First-principles data

Formula  Symmetry  Theory  Remark  net magnetic moment μ [Bohr magnetons per atom]
PaCaSb2  R-3m  r2SCAN meta-GGA  the magnetic order is undecided  0.00
MoVLiO6  C2/m  r²SCAN+rVV10  -  0.00
Cu3Se2S  Cmcm  r2SCAN meta-GGA  -  0.00
GaZnNi  P4/nmm  r2SCAN meta-GGA  -  0.00
GaNaTe2  I4/mcm  r2SCAN meta-GGA  -  0.00
CuTe  F-43m  r2SCAN meta-GGA  -  0.00
Hg4Ra5Sb2  P-3m1  r²SCAN+D4  the magnetic order is undecided  0.06
SnIn3Pd4  R3  DFT (PBEsol)  -  0.00
InW17As2  P4/mmm  r2SCAN meta-GGA  -  0.00
Ac4BaP4S  I4/m  r2SCAN meta-GGA  -  0.00
Al5LiTe8  P-42m  r2SCAN meta-GGA  -  0.00
GaBa3N3  C2/m  r2SCAN meta-GGA  -  0.00
Co27Mn26Lu  Pm-3m  DFT (PBEsol)  -  1.93
ScZr3C3  C2/m  r²SCAN+rVV10  the magnetic order is undecided  0.04
GeP2S6  R3  r²SCAN+rVV10  -  0.00
PbPd5RhMg5  Pmmm  r2SCAN meta-GGA  -  0.00
AlPO4  P6  r2SCAN meta-GGA  -  0.00
InAu2Y2  P4/mbm  r2SCAN meta-GGA  -  0.00
PdRuFe7V  P4mm  r2SCAN meta-GGA  the magnetic order is undecided  0.00
Pd3Te2Se6  R-3  r2SCAN meta-GGA  -  0.00
TiHf4Po2  I4/mmm  r²SCAN+D4  the magnetic order is undecided  0.00
FeY2B6  Pbam  r2SCAN meta-GGA  -  0.00
SnFe2  R-3m  r2SCAN meta-GGA  -  1.72
Al2Ag6Re  I4/mmm  DFT (PBEsol)  -  0.00